Simulation summary

We ran r2SCAN on an O vacancy holding one H (charge 0; as H on metal; the missing O was bonded to 2 In, 1 Ga and 1 Zn; nearest metals In at 1.9 Å, In at 2.1 Å, Zn at 2.2 Å, Ga at 3.3 Å and Ga at 3.4 Å) in amorphous InGaZnO4 (remark: not checked against measurements; a learned potential made the glass; it may ionize in a larger cell; this form is never the stable one in HSE06) and found that its standard deviation of the whole ESR pattern from In, Ga and H hyperfine splittings is 369.3 mT, its standard deviation of the whole ESR pattern from In, Ga and H hyperfine splittings (without the nucleus that adds most) is 45.4 mT and its participation ratio of the spin (as a share of a cell of about 170 atoms) is 0.047.